{"compound": "thallium manganese gold chloride (TlMnAuCl6)", "space_group": "C2", "method": "r²SCAN+U+rVV10", "hole mass m_h at 8 degrees from [10−1] [m_e]": 1.9, "effective hole mass parallel to b [m_e]": 2.0, "hole mass m_h at 8 degrees from [101] [m_e]": 15}
{"compound": "calcium tin sulfide (Ca2Sn2S5)", "space_group": "Cmc21", "method": "r²SCAN+rVV10", "effective hole mass parallel to b [m_e]": 1.7, "hole eff. mass (a direction) [m_e]": 2.1, "effective mass of holes in the c direction [m_e]": 3.6}
{"compound": "lithium thallium technetium fluoride (LiTlTcF6)", "space_group": "P-31c", "method": "r²SCAN", "ab-plane hole mass [m_e]": 26}
{"compound": "RbPr2CuS4", "space_group": "Cmcm", "method": "r²SCAN+rVV10", "hole eff. mass (a direction) [m_e]": 0.84, "effective mass of holes in the c direction [m_e]": 2.5, "effective hole mass parallel to b [m_e]": 7.2}
{"compound": "Ba2Zn(BO3)2", "space_group": "C2/m", "method": "r²SCAN", "effective hole mass parallel to b [m_e]": 0.76, "valence-band hole effective mass at an angle of 13° to a [m_e]": 2.3, "effective mass of holes at 13° to the ab-plane normal [m_e]": 7.5}
{"compound": "C12H14BiBr5N2", "space_group": "P21", "method": "r²SCAN+rVV10", "hole eff. mass (a direction) [m_e]": 0.47, "effective hole mass parallel to b [m_e]": 3.3, "effective mass of holes along c* [m_e]": 9.4}
{"compound": "bromine(V) fluoride", "space_group": "Cmc21", "method": "r²SCAN+rVV10", "effective mass of holes in the c direction [m_e]": 1.2, "hole eff. mass (a direction) [m_e]": 2.0, "effective hole mass parallel to b [m_e]": 42}
{"compound": "strontium calcium tin selenide (SrCa2SnSe4)", "space_group": "P2/m", "method": "r²SCAN+rVV10", "effective mass of holes at 16° to the ab-plane normal [m_e]": 0.41, "effective hole mass parallel to b [m_e]": 1.1, "valence-band hole effective mass at an angle of 16° to a [m_e]": 3.6}
{"compound": "zinc manganese niobium oxide (Zn2Mn2Nb2O9)", "space_group": "P-3c1", "method": "r²SCAN+U", "ab-plane hole mass [m_e]": 3.8, "effective mass of holes in the c direction [m_e]": 3.9}
{"compound": "RbLaMo2O8", "space_group": "P4/nnc", "method": "r²SCAN", "ab-plane hole mass [m_e]": 2.9, "effective mass of holes in the c direction [m_e]": 2.5}
{"compound": "Na2OsCl6", "space_group": "R-3", "method": "r²SCAN+rVV10", "ab-plane hole mass [m_e]": 10, "effective mass of holes in the c direction [m_e]": 11}
{"compound": "potassium lanthanum bismuth sulfide (K3La2BiS6)", "space_group": "C2/m", "method": "r²SCAN+rVV10", "hole eff. mass (a direction) [m_e]": 2.0, "effective hole mass parallel to b [m_e]": 2.1}
{"compound": "Al2O3", "space_group": "R-3", "method": "r²SCAN", "ab-plane hole mass [m_e]": 3.0, "effective mass of holes in the c direction [m_e]": 2.1}
{"compound": "thallium copper gallium bromide (TlCuGa2Br8)", "space_group": "P-3", "method": "r²SCAN+rVV10", "ab-plane hole mass [m_e]": 12, "effective mass of holes in the c direction [m_e]": 8.9}
{"compound": "GaSi2HS", "space_group": "R3m", "method": "r²SCAN+rVV10", "ab-plane hole mass [m_e]": 0.32}
{"compound": "rubidium thallium ruthenium fluoride (RbTl2RuF8)", "space_group": "P2/m", "method": "r²SCAN", "effective hole mass parallel to b [m_e]": 1.1, "hole effective mass at 16° from the a* axis [m_e]": 4.1, "m* of holes at 16° from the c-axis [m_e]": 9.4}
{"compound": "Tl2PaBr4Cl2", "space_group": "C2/m", "method": "r²SCAN+rVV10", "effective mass of holes at 3° to the ab-plane normal [m_e]": 47, "effective hole mass parallel to b [m_e]": 50}
{"compound": "K4AgAt3", "space_group": "Cmmm", "method": "r²SCAN+rVV10", "effective mass of holes in the c direction [m_e]": 0.75, "effective hole mass parallel to b [m_e]": 4.5, "hole eff. mass (a direction) [m_e]": 8.7}
{"compound": "C2H5CdN3O5S", "space_group": "P-1", "method": "r²SCAN+rVV10", "hole mass m_h at 8 degrees from [1−11] [m_e]": 8.6, "hole effective mass at 20° from the a* axis [m_e]": 25}
{"compound": "sodium cobalt oxide (Na3CoO4)", "space_group": "Fmm2", "method": "r²SCAN+U", "hole eff. mass (a direction) [m_e]": 3.6, "effective mass of holes in the c direction [m_e]": 17}
{"compound": "C22H24Cl2N2O4", "space_group": "P-1", "method": "r²SCAN+rVV10", "m* of holes at 12° from the c-axis [m_e]": 41}
{"compound": "Na2Ca3Si6O16", "space_group": "P-1", "method": "r²SCAN", "hole eff. mass (a direction) [m_e]": 2.3}
{"compound": "PbPuCl6", "space_group": "R-3", "method": "r²SCAN+rVV10", "ab-plane hole mass [m_e]": 1.4, "effective mass of holes in the c direction [m_e]": 2.2}
{"compound": "indium gallium iodide (In2GaI8)", "space_group": "C2/m", "method": "r²SCAN+rVV10", "effective hole mass parallel to b [m_e]": 2.5, "hole mass m_h at 4 degrees from [101] [m_e]": 9.9, "m* of holes at 20° from the c-axis [m_e]": 30}